LDA predicts that vanadium-site Sn in Ti2V2C3N in #166 (1 out of 8) has an electronic density of states near the Fermi level (within about 0.4 eV) of 0.446 states/eV per atom.